First-principles data

C6H9N3O2 (P21)
functional: r²SCAN
r2SCAN gap without the coupling: 4.73 eV

Cs2RbTlCl4 (P2/m, monoclinic)
functional: r²SCAN
r2SCAN gap without the coupling: 4.40 eV

SrGa2O(BO3)2 (R32, rhombohedral)
functional: r²SCAN
r2SCAN gap without the coupling: 4.53 eV

Zn2SiO4 (I-42m, tetragonal)
functional: r²SCAN
r2SCAN gap without the coupling: 3.29 eV
experiment: Zn2SiO4 (willemite, R-3): band gap 5.4 eV

LiAgPdBr6 (P-31c, trigonal)
functional: r²SCAN
r2SCAN gap without the coupling: 0.60 eV

Ba3Ta2O8 (R-3m, rhombohedral)
functional: r²SCAN
r2SCAN gap without the coupling: 5.22 eV

CdSiTeO6 (P-31c, trigonal)
functional: r²SCAN
r2SCAN gap without the coupling: 3.28 eV

Hf2ON2 (P1)
functional: r²SCAN
r2SCAN gap without the coupling: 2.39 eV

BAsO3 (P-1, triclinic)
functional: r²SCAN
r2SCAN gap without the coupling: 4.66 eV

Cs2TeI4Br2 (I4/mmm, tetragonal)
functional: r²SCAN
r2SCAN gap without the coupling: 1.54 eV

Rb5TaS4F2 (Amm2, orthorhombic)
functional: r²SCAN
r2SCAN gap without the coupling: 3.38 eV

Na4TiS4 (P-421c, tetragonal)
functional: r²SCAN
r2SCAN gap without the coupling: 2.59 eV